First-principles data

At the BEEF-vdW level, Au$_{5}$Cu$_{4}$Bi (space group P3m1, #156) shows a cell volume per atom of 18.5 Å^3/atom.
At the PET-OMat-S (machine-learned potential) level, Sr$_{3}$V$_{2}$Se$_{7}$ (space group I4/mmm, #139) shows a cell volume per atom of 25.8 Å^3/atom.
At the HSE level, Pb$_{3}$GeSe$_{4}$ (space group R$\bar{3}$m, #166) shows a cell volume per atom of 27.4 Å^3/atom.
At the r²SCAN level, YGa3 (space group Pm-3m) shows a cell volume per atom of 19.1 Å^3/atom.